Calculated properties

GGA-PBEsol run on Mn2Fe3 (Fmmm), pressure: 6 GPa finished: density of states within about 0.2 eV of the Fermi level = 1.324 states/eV per atom, spin polarisation near the Fermi level = 43.35 %, largest spin moment on one atom = 2.184 μB
LDA run on HfPtAl (P6_3/mmc), with the lattice vectors of TiPtAl finished: density of states within about 0.2 eV of the Fermi level = 0.475 states/eV per atom
r²SCAN+SOC run on LiTi2C (R3m) finished: density of states within about 0.2 eV of the Fermi level = 0.862 states/eV per atom, mean Fermi velocity = 2.005 10⁵ m/s
GGA-PBEsol run on NbRh (P2/m) finished: density of states within about 0.2 eV of the Fermi level = 1.014 states/eV per atom
r²SCAN run on Co4Ti3Mn (Im-3m) finished: density of states within about 0.2 eV of the Fermi level = 0.591 states/eV per atom, spin polarisation near the Fermi level = 76.09 %, largest spin moment on one atom = 3.487 μB
HSE run on V4GaSiN2 (P-6m2) finished: density of states within about 0.2 eV of the Fermi level = 0.628 states/eV per atom
r²SCAN run on TiNiSi4 (R-3m), -0.75% [11-20] uniaxial strain finished: density of states within about 0.2 eV of the Fermi level = 0.323 states/eV per atom, energy relative to the unstrained cell = 0.466 meV/atom, uniaxial stress, positive in tension = -1.338 GPa
GGA-PBEsol run on Zr2Cu3 (P4/nmm) finished: density of states within about 0.2 eV of the Fermi level = 0.551 states/eV per atom, shear modulus (Hill average) = 47.00 GPa, Young's modulus (Hill average) = 126.3 GPa, elastic constant C11 = 161.3 GPa, elastic constant C12 = 116.3 GPa, elastic constant C13 = 118.3 GPa [experiment: Zr2Cu3 (amorphous): Young's modulus 74.5 GPa (293 K)]